- S2 W1, PKA on the W sublattice, 2H polytype, bonded to 6 S, 150-atom cell at 0 K, at r2SCAN+rVV10's lattice, kicked along [0.69 0.31 -1 -0.51], 31° from pointing at a bonded neighbour, on a line that passes 1.2 Å from the S atom 2.1 Å ahead, one trajectory after a recoil of 17.2 eV: r2SCAN molecular dynamics recoil atom kinetic energy after 1057.87 fs 0.19 eV
- Al1 F3, PKA on the Al sublattice, α-AlF3 structure, bonded to 6 F, 176-atom cell at 0 K, kicked about 3° off [10-10], 40° from pointing at a bonded neighbour, on a line that passes 1.1 Å from the F atom 1.4 Å ahead, one trajectory after a recoil of 81 eV: r2SCAN molecular dynamics recoil atom kinetic energy after 3.28 fs 72.31 eV, recoil atom kinetic energy after 4.72 fs 65.56 eV, recoil atom kinetic energy after 7.28 fs 62.15 eV, recoil atom kinetic energy after 11.01 fs 59.45 eV, recoil atom kinetic energy after 15.95 fs 52.77 eV, recoil atom kinetic energy after 23.67 fs 28.39 eV
- GaSb (space group F-43m), recoiling Sb atom, bonded to 4 Ga, 144-atom cell at 0 K, kicked along [0.17 -1 0.01], 48° from pointing at a bonded neighbour, on a line that passes 1.8 Å from the Ga atom 4.8 Å ahead, one trajectory after a recoil of 15.7 eV: r2SCAN molecular dynamics recoil atom kinetic energy after 78.28 fs 5.22 eV, recoil atom kinetic energy after 120.02 fs 1.08 eV, recoil atom kinetic energy after 172.52 fs 0.19 eV, recoil atom kinetic energy after 255.02 fs 0.31 eV, recoil atom kinetic energy after 382.52 fs 0.55 eV, recoil atom kinetic energy after 577.52 fs 0.09 eV